With r2SCAN+rVV10 with HSE06 band edges, we obtain for interstitial argon (Ar$_{i}$) in alpha-bismuth telluride (each chemical potential set to the energy per atom of the pure element) (remark: a lower state may be missing; not converged with the cell's size; not checked against measurements) a formation energy with the Fermi level at midgap of 1.91 eV and a thermodynamically stable charge state at E$_{F}$ = E$_{VBM}$ + E$_{g}$/2 of 0.00 e.
With HSE06 on r2SCAN+rVV10 geometries, we obtain for Li and Ti co-doped wurtzite GaN (12.5% and 25% of cation sites, respectively) (σ = 0, Ga$_{30}$Ti$_{12}$Li$_{6}$N$_{48}$ SQS (one configuration), homogeneous P reversal, wurtzite → h-BN-like → inverted wurtzite) (remark: not checked against measurements) an energy barrier for polarization reversal of 180.5 meV per formula unit.
With DD-r2SCAN, we obtain for the gallium–vacancy complex (Ga$_{Ge}$–V$_{O}$) in rutile germanium dioxide (global-minimum configuration found for each charge state) (remark: its two charges lie on unlike sites or axes; not checked against measurements) a trap level E$_{t}$ − E$_{v}$ (+1/-1) of 3.67 eV, a pressure derivative of the (+1/-1) level position above the valence-band maximum of -1 meV/GPa and a pressure coefficient of the (+1/-1) transition level relative to the conduction band, as depth below the CBM of 53 meV/GPa.
Calculations on the band of the O-H stretch of hydrogen-bonded OH bonded to Si (one mode per cell) at the reacting site before the step O-HfCl3* + H2Se → O-HfCl2(SeH)* + HCl (earlier: HfCl4 binds at O-H and loses Cl as HCl) on α-cristobalite SiO$_{2}$(101) surface with 4.9 single silanol groups per nm² (simulation cell of 1.6 nm²) with HSE06-D3(BJ) (remark: such values missed their lab check in r2SCAN+rVV10) yield a harmonic vibrational wavenumber ν̃ of 3698 cm⁻¹.
With r2SCAN+rVV10, we obtain for the band of the rock of CH3 bonded to Si (the highest in wavenumber of 3 such; 3 modes per cell) at the reacting site after the step O-H* + SiMe3(NMe2) → O-SiMe3* + HNMe2 on hydroxylated bixbyite Y$_{2}$O$_{3}$(111) surface with 3.1 bridging OH/nm² (simulation cell of 1.9 nm²) (remark: the product may have lower forms) a proportion of the band due to the named motion of 76 %.
Calculations on randomly placed Ti atoms on Ru sites in Ru (space group P63/mmc) (6.2 per 100 lattice sites, atoms at rest, averaged over directions) with PBEsol + Kubo-Greenwood yield a residual resistivity ρ$_{0}$ of 24.0 μΩ·cm and a residual resistivity per unit defect concentration of 3.8 μΩ cm per % of sites.
With r2SCAN with a full core hole, we obtain for an O atom (of a hydroxyl; neighbours Ga at 1.88 Å (which has 4 O), Ga at 1.92 Å (5 O); H at 0.981 Å; 0.98 Å from the defect) at interstitial H (charge +1; as a hydroxyl; nearest metals Ga at 2.4 Å, Ga at 2.6 Å, Ga at 2.8 Å, In at 3.1 Å and Zn at 3.1 Å) in amorphous 2:1:1 indium-gallium-zinc oxide (1 eV smearing, energy calibration from the experimental ZnO peak position) (remark: such values missed their lab check; a learned potential made the glass) an oxygen K-edge XAS onset (0.25 Mb cross-section threshold) of 534.55 eV, a centroid energy of the O K-edge absorption spectrum between 528 and 548 eV of 539.82 eV, an O K-edge NEXAFS peak position (1st of 3) of 536.9 eV, an O K-edge absorption peak energy (2nd of 3 peaks) of 538.2 eV and an O K-edge absorption peak energy (3rd of 3 peaks) of 541.4 eV.
Calculations on an oxygen-vacancy complex (O$_{C}$–V$_{C}$) in diamond (carbon) (charge +1, spin 1/2, about Cs symmetry, nucleus: C with 4 C at 1.53 to 1.55 Å, 2.42 Å from the atom with the most spin, mean of 2 alike, the lower in isotropic coupling's size of 2 such) with HSE06 (remark: may be spin-contaminated) yield an A(¹³C) principal value (smallest in magnitude) of 24.7 MHz, a ¹³C hyperfine tensor eigenvalue with the second-largest absolute value of 25.1 MHz, an A(¹³C) principal value (largest in magnitude) of 38.7 MHz and a core-polarization contribution to the ¹³C isotropic hyperfine coupling constant of -4.42 MHz.
Calculations on SiH$_{2}$I$_{2}$* → SiH$_{2}$I* + I* on Si-terminated RhSi(011) (MnP type, b < a < c) with 10.1 F nm⁻² preadsorbed (A = 1.58 nm²) with harmonic transition-state theory on rev-vdW-DF2 (remark: this method missed its lab check on clean surfaces' barriers; the surface itself rearranges; the layer rearranges into a lower form than its reference; the layer has a lower arrangement that the search missed; the barrier may be too high, as the path starts above the reactants' lowest state; counts from the reactant's rearranged layer; the top may be too high, as its layer is in a higher form than the reactant's; may include a further rebuilding of the surface) yield a decadic logarithm of the forward rate coefficient in s⁻¹ at 200 °C of -21.6, a decadic logarithm of the forward rate coefficient in s⁻¹ at 300 °C of -15.8 and a decadic logarithm of the forward rate coefficient in s⁻¹ at 400 °C of -11.7.
Calculations on the ligand transfer F* + BBr3 → Br* + BFBr2, which hands Br to a top Li atom (originally bonded to 5 F) on LiF(100) (1.18 nm² cell) with transition-state theory on r2SCAN+rVV10 (remark: this method missed its lab check on barriers; a lower path may exist; the saddle may be that of another motion) yield a log10 of the rate per vacant site in s⁻¹ for barrier crossing from the gas phase, 1 Torr and 150 °C of 4.5, a log10 of the rate per vacant site in s⁻¹ for barrier crossing from the gas phase, 1 Torr and 250 °C of 3.9, a log10 of the rate per vacant site in s⁻¹ for barrier crossing from the gas phase, 1 Torr and 350 °C of 3.5, a log10 of the kinetic constant in s⁻¹ for the adsorbed molecule passing over the barrier at 150 °C of 6.4, a log10 of the kinetic constant in s⁻¹ for the adsorbed molecule passing over the barrier at 250 °C of 7.6 and a log10 of the kinetic constant in s⁻¹ for the adsorbed molecule passing over the barrier at 350 °C of 8.4.
Calculations on the reaction CH3OH* → CH2OH* + H* on Mo(321) precovered with 1.2 PhEt per nm² (1.67 nm² cell, PhEt: ethylbenzene) with r2SCAN+rVV10//rev-vdW-DF2 (remark: the same calculation in rev-vdW-DF2 missed its lab check on clean surfaces' barriers; the clean surface's cell may differ in width) yield a transition-state energy relative to that on the clean surface, both referenced to the gas phase of 0.13 eV.
With HSE06, we obtain for the hafnium–vacancy complex (Hf$_{Al}$–V$_{N}$) in wurtzite aluminum nitride (charge 0, spin 1, about Cs symmetry, nucleus: Al with 3 N at 1.89 to 1.92 Å, 2.84 Å from the atom with the most spin) an aluminum-27 nuclear quadrupole coupling eQV_zz/h of 6.58 MHz, an asymmetry of the EFG tensor of 0.01, a ∫(ρ↑ − ρ↓) dV over the atom's Voronoi cell of 0.220 electrons, a net s-electron spin within the atom's projector augmented-wave sphere of 0.018 electrons, a p-projected spin magnetization within the atom's PAW sphere of 0.040 electrons and a d-projected spin magnetization within the atom's PAW sphere of 0.012 electrons.
With r²SCAN, we obtain for an H atom (of a hydroxyl; nearest O at 0.998 and 1.75 Å; its O has Ga at 1.97 Å (which has 4 O), Ga at 1.98 Å (5 O), In at 2.42 Å (6 O)) at interstitial H (charge -1; as a hydroxyl; nearest metals Ga at 2.3 Å, Ga at 2.5 Å, Ga at 2.5 Å, Ga at 2.6 Å and In at 3.0 Å) in amorphous oxide of In and Ga in the atomic ratio 1:2 (remark: such values missed their lab check, which had only other elements; a learned potential made the glass; metals trap two of the electrons, and in HSE06 such forms are almost never as stable as charge +1; includes a lasting rearrangement of the glass) a NQCC C_Q for ²H of 0.198 MHz and an asymmetry η$_{Q}$ of the quadrupole coupling tensor of 0.08.
With rev-vdW-DF2, we obtain for RuF5 adsorbed on Ru/Si-terminated CsCl-type RuSi(110) precovered with 10.3 H per nm² (0.97 nm² cell) (remark: the layer rearranges into a higher form than its reference, and a lower one may exist; it may split as it lands) a shortest Ru-Ru bond length at the adsorbate/surface interface of 2.50 Å, a minimum bond length from adsorbed-species fluorine to surface silicon of 1.69 Å and a maximum Ru-F bond length within the adsorbate of 2.36 Å.
Calculations on a Ti atom (in C6H16N2Ti; bonded to 2 N, and to 2 O of the surface) of the adsorbed product of the step O-H* + O-Ti(NEtMe)3* → (O)2Ti(NEtMe)2* + HNEtMe (earlier: Ti(NEtMe)4 binds at O-H and loses NEtMe as HNEtMe) on hydroxylated anatase TiO$_{2}$ (001) facet with 4.7 singly coordinated OH groups per nm² (surface coverage 0.78 nm⁻²) with HSE06 ΔSCF on r2SCAN+rVV10 geometries (remark: not checked against measurements; the real surface's full reconstruction is left out; the product may have lower forms; less sure for a transition metal in a compound) yield a core-level Ti 2p3/2 binding-energy shift (relative to Ti bonded to 4 N in gaseous Ti(NEtMe)4) of 1.37 eV.
Calculations on a Ga atom (bonded to 4 O; 3.70 Å from the defect) at an O vacancy (charge +2; the missing O was bonded to 3 Ga; nearest metals Ga at 2.4 Å, Ga at 2.7 Å, Ga at 2.9 Å, Ga at 3.3 Å and Ga at 3.5 Å) in amorphous 1:4:1 indium-gallium-zinc oxide with LAK on r2SCAN geometries (remark: such values missed their lab check; a learned potential made the glass; the sign means little, as η is near 1) yield a ⁷¹Ga quadrupolar coupling constant C_Q of -15.2 MHz.
With r²SCAN, we obtain for a Ga atom (bonded to 6 O; 3.71 Å from the defect) at an O vacancy holding one H (charge -1; as H on metal; the missing O was bonded to 1 In and 2 Ga; nearest metals Ga at 1.7 Å, In at 1.9 Å, Ga at 2.1 Å, Ga at 3.1 Å and Ga at 3.6 Å) in amorphous oxide of In and Ga in the atomic ratio 1:5 (remark: such values missed their lab check; a learned potential made the glass; metals trap two of the electrons, and in HSE06 such forms are almost never as stable as charge +1) a ⁷¹Ga quadrupolar coupling constant C_Q of -12.5 MHz and an asymmetry η$_{Q}$ of the quadrupole coupling tensor of 0.87.
Calculations on the aqueous cleavage of the Si-O bond of Si(OH)3-OGe(OH)3 (a cluster model of SiGe's oxide) by water (helped by NH3) (3 further explicit waters, etchant at 1 mol/L, associative path) with ωB97M-V/SMD//B3LYP-D4 (remark: this method missed its lab check) yield an electronic complexation energy (reactant complex minus separated reactants) of -75.6 kJ mol⁻¹, an electronic energy of the first transition structure (Si–O formation accompanied by H transfer) measured from the reactants at infinite separation of -28.3 kJ mol⁻¹, an electronic energy of the intermediate adduct with respect to the isolated reactants of -59.4 kJ mol⁻¹, an electronic energy change from the isolated reactants to transition state 2 (Si-O bond dissociation) of -31.7 kJ mol⁻¹ and a ΔE$_{elec}$ of the product complex vs. separated reactants of -62.9 kJ mol⁻¹.
Calculations on Al$_{0.75}$Sc$_{0.25}$N in the flat-layer P6_3/mmc-type hexagonal structure (planarity imposed), cation sites 6.25% occupied by Zr and 2.08% vacant for charge neutrality (pinned to the wurtzite polymorph's (0001) surface mesh, biaxial in-plane strain of +3%, cation disorder from a single Al$_{32}$Sc$_{12}$Zr$_{3}$N$_{48}$ SQS) with r2SCAN+rVV10 yield an effective coordination number around N of 4.1 and a mean N bond length of 1.978 Å.
Calculations on the carbon–vacancy complex (C$_{B}$–V$_{N}$) in c-boron nitride (charge +1, spin 1/2, about C3v symmetry, nucleus: C with 3 N at 1.47 Å, part of the defect and with the most spin) with r2SCAN on HSE06 geometries yield a ∫(ρ↑ − ρ↓) dV over the atom's Voronoi cell of 0.562 electrons.
With r²SCAN, we obtain for the hafnium–nitrogen complex (Hf$_{La}$–N$_{O}$) in hexagonal lanthanum oxide (global-minimum configuration found for each charge state) (remark: the supercell may bias an open shell's anisotropy; not checked against measurements) a gradient of formation energy against tensile biaxial strain, (001) plane, charge -1, p-type limit (E$_{F}$ at VBM) of -19 meV/%, a dE_f/dε for uniaxial stress ∥ [100] (ε > 0 in tension, q = -1, E$_{F}$ = E$_{VBM}$, min. over orientations) of -65 meV/% and a max. dE_f/dε over orientations (uniaxial stress ∥ [100], tensile ε > 0, q = -1, E$_{F}$ = E$_{VBM}$) of 27 meV/%.
Calculations on Pt-for-Ti substitution in amorphous Ti$_{35}$Al$_{15}$N$_{50}$ (mean of the per-site values) with RPBE on r2SCAN geometries (remark: not checked against measurements; a learned potential made the glass; some hops differ from the host atom's; only 1 site gave a value; sites were chosen for an easy hop of the host's atom) yield a vacancy binding energy, E$_{b}$, with a neighbouring Ti vacancy (positive if attractive) of -0.19 eV and a relative activation energy for vacancy hopping vs Ti (barrier difference less binding) of 0.42 eV.
Calculations on germanium impurity atoms dissolved in ditantalum nitride (Ta$_{2}$N) (space group P$\bar{3}$1m) (Δμ$_{i}$ ≤ 0 and vacancy E$_{f}$ ≥ 0 as the only bounds on the rich limits, no limits from other compounds) with r²SCAN (remark: not checked against measurements; a lower, disordered structure isn't counted; this route is in doubt) yield an equilibrium interstitial diffusion activation energy Q in the Ta-rich limit, measured from its lowest-energy site of 4.10 eV and an equilibrium interstitial diffusion activation energy Q in the N-rich limit, measured from its lowest-energy site of 5.19 eV.
Calculations on an O atom (bonded to 1 In, 1 Ga and 2 Zn; 2.99 Å from the defect) at an O vacancy (charge +2; the missing O was bonded to 1 In, 1 Ga and 2 Zn; nearest metals Zn at 1.9 Å, Zn at 2.2 Å, Ga at 2.4 Å, In at 2.6 Å and Zn at 3.1 Å) in amorphous In-Ga-Zn oxide (In:Ga:Zn = 5:1:6) with r²SCAN (remark: not checked against measurements; a learned potential made the glass; without the cell's charged background, about 0.2 eV higher per unit of positive charge; with the core hole its sign may differ) yield an O 1s BE shift (initial state only) vs. mean O BE of the defect-free film of 0.81 eV and an O 1s binding energy shift in the initial-state approximation, relative to the same atom without the defect of 0.23 eV.
Calculations on the aqueous cleavage of the Ge-F bond of Ge(OH)3-F by HF2⁻ (3 further explicit waters, etchant at 1 mol/L, associative path) with ωB97M-V/C-PCM//B3LYP-D4 (remark: this method missed its lab check) yield a reactant-complex free energy at 25 °C, referenced to the free reactants of 1.4 kJ mol⁻¹, an activation free energy ΔG‡ from the isolated reactants to TS1 at 25 °C (H transfer with formation of the Ge-F bond) of 8.8 kJ mol⁻¹, a relative Gibbs energy of the intermediate adduct (25 °C, separated reactants taken as zero) of -20.7 kJ mol⁻¹, a relative Gibbs energy of TS2 (Ge-F cleavage and H transfer, 25 °C, separated reactants = 0) of 3.6 kJ mol⁻¹ and a relative Gibbs energy of the post-reaction complex (25 °C, separated reactants as zero) of -20.9 kJ mol⁻¹.
Calculations on interstitial N paired with Ti substituting for Al in copper dialuminide (CuAl$_{2}$) (space group I4/mcm) (θ phase, supercell of 96 sites, pair separation 3.99 Å, no common host neighbour, N coordinated by 4 Al) with PBEsol on rescaled r2SCAN geometries (remark: not checked against measurements) yield a binding energy (positive for attraction) of -0.245 eV.
Calculations on the gas-phase ligand exchange Rh(hfac)(CO)2 + SiH(CH3)3 → RhH(CO)2 + Si(CH3)3(OC(CF3)(CHC(CF3)(O))) (hfac: hexafluoroacetylacetonate) with ωB97X-D3(BJ) yield a length of the newly formed Rh–H bond in the first product of 1.52 Å, a Rh–H Mayer bond order in the first product (new bond) of 0.92, a Rh Hirshfeld charge (first product) of 0.08 e, a r(Si–O) for the bond formed in the second product of 1.71 Å, a Mayer bond index for the Si-O bond formed in the second product of 0.92 and a Hirshfeld charge on Si in the second product of 0.45 e.
With transition-state theory on HSE06-D3(BJ)//r2SCAN+rVV10, we obtain for the etch step (*N)2(*NH)Si(NH2) + HCl(g) → (*N)2(*NH)SiCl + NH3(g) (HCl replacing NH2) on (0001) surface of β-Si$_{3}$N$_{4}$ with 6.0 NH$_{2}$ nm⁻² and 6.0 NH nm⁻² (cell area 1.50 nm²) (remark: r2SCAN+rVV10 missed its lab check on barriers; a higher saddle may lie on the way; the saddle covers only a later part of the step) a log10 of the rate per vacant site in s⁻¹ for barrier crossing from the gas phase, 1 Torr and 250 °C of -7.2, a log10 of the rate per vacant site in s⁻¹ for barrier crossing from the gas phase, 1 Torr and 600 °C of -3.2, a log10 of the kinetic constant in s⁻¹ for the adsorbed molecule passing over the barrier at 25 °C of -20.0, a log10 of the kinetic constant in s⁻¹ for the adsorbed molecule passing over the barrier at 250 °C of -5.8 and a log10 of the kinetic constant in s⁻¹ for the adsorbed molecule passing over the barrier at 600 °C of 1.8.
Calculations on C on O's site next to Mg on Hf's site in monoclinic HfO2 (space group P21/c) (charge -1, spin 1/2, on the O site with 3 Hf at a mean 2.08 Å, about C1 symmetry, nucleus: Hf with 7 O at 2.03 to 2.23 Å, 3.08 Å from the atom with the most spin) with PBEsol on HSE06 geometries (remark: this charge is never the stable one) yield a ∫(ρ↑ − ρ↓) dV over the atom's Voronoi cell of 0.016 electrons.
Calculations on a 0°-aligned MgBr$_{2}$-on-ZrSe$_{2}$ heterobilayer shifting laterally from AbC AbC to AbC BcA registry (stacking notation starts at the bottom, capitals mark anions, common in-plane lattice imposed on the layers) with r2SCAN+rVV10 (remark: not checked against measurements) yield an a of 3.802 Å, a biaxial lattice strain on ZrSe$_{2}$ of 0.28 %, a biaxial lattice strain on MgBr$_{2}$ of -0.48 %, a change in electrostatic potential difference across the slab (vacuum above minus vacuum below) of -50.0 mV, a switchable out-of-plane polarization P_2D (half the absolute change in dipole per area) of 0.222 pC/m and an AbC AbC stacking interlayer binding energy of 13.59 meV/Å^2.
Calculations on the pre-reactive complex in the gas-phase insertion reaction of RhH(CO)$_{4}$ with SiHCl to give Rh(SiH$_{2}$Cl)(CO)$_{4}$ (calculated as a singlet) with r2SCAN-D4//ωB97X-D3(BJ) (remark: not checked against measurements) yield an enthalpy at 298 K with respect to the infinitely separated reactants of -39.2 kJ mol⁻¹.
With rev-vdW-DF2//r2SCAN+rVV10, we obtain for the reaction Cu* + BBr3(g) → [1 B in Cu's place, with 2 Br adsorbed]* + CuBr(g) at a top Cu atom (originally bonded to 1 O) on bare Cu2O(111) (1.24 nm² cell) (remark: not checked against measurements; another spin state is close in energy; its electronic state is in doubt) an energy change of the conversion reaction of -2.51 eV.